First-principles data

formula, symmetry, method, unscreened plasma frequency [eV], rms Fermi velocity ⟨v_F²⟩^(1/2) [×10⁵ m/s], ρλ [×10⁻¹⁶ Ω m²], smallest principal plasma frequency [eV], plasma frequency along the direction where it is highest [eV], product of bulk resistivity and mean free path (ρ_0λ) along the optimal axis [×10⁻¹⁶ Ω m²]
BaAg6Al4, P-6m2, r2SCAN, 5.17, 7.02, 14.1, 4.65, 6.07, 10.6